Calculated properties

PtIn2GeO6 in R3, +1.2% uniaxial strain along [0001] / MACE-MPA-0 (machine-learned potential) / V/N 12 Å³/atom
Zr4FeNi in I422, No. 97 / DFT-r2SCAN / formation enthalpy -0.1 eV/atom
ordered Ta0.5Nb0.5Co2 in P-3m1, No. 164, ordered P-3m1 structure with 62% unlike-atom pairs / DFT-HSE06 / magnetic moment per atom 1.5 Bohr magnetons per atom
In4Ga2P5As in P3m1 / DFT-PBEsol / C44 31.50 GPa / Poisson's ratio from the Hill-averaged bulk and shear moduli 0.279 / hardness (Vickers, empirical estimate) 5.330 GPa / longitudinal sound velocity vl (polycrystalline) 4.918 km/s / polycrystalline transverse sound velocity 2.722 km/s / ΘD (elastic) 312.7 K